We ran LAK ΔSCF on r2SCAN geometries on a Pt atom (bonded to 1 N at 2.04 Å and 7 Pt at 2.66 to 2.96 Å; bonded to the added N; in the electrode's outer plane) at interstitial N (1.2 Å outside the electrode's outer plane) in a stack of monoclinic HfO2(010) between Pt(111) electrodes (remark: atoms' shifts narrowly missed their lab check; one small model of the interface) and found that its Pt 4f core-electron binding energy (CEBE) minus its mean inside the electrode without the defect is 0.66 eV.